First-principles data

Formula & Case & Functional & Result \\
\hline
CHNH on Ni-terminated delta-Ni2Si(100) (axes b < a < c) & - & rev-vdW-DF2 & shortest bond from adsorbate C to surface Ni 1.88 Å; shortest bond from adsorbate N to surface Ni 1.92 Å; C-H bond length within the adsorbate 1.11 Å; C-N bond length within the adsorbate 1.30 Å; N-H bond length within the adsorbate 1.03 Å \\
CH3NHCCH2_ads on nickel (111) & - & rev-vdW-DF2 & shortest bond from adsorbate C to surface Ni 1.89 Å; shortest bond from adsorbate N to surface Ni 2.00 Å; C-C bond length within the adsorbate 1.42 Å; longest C-N bond length within the adsorbate 1.47 Å \\
Cp adsorbed on Al/Ni-terminated NiAl(110) precovered with 2.4 Ni(Cp) per nm² & 1.64 nm² cell & rev-vdW-DF2 & shortest bond from adsorbate C to surface Ni 2.09 Å; shortest bond from adsorbate C to surface Al 2.16 Å; longest C-C bond length within the adsorbate 1.48 Å \\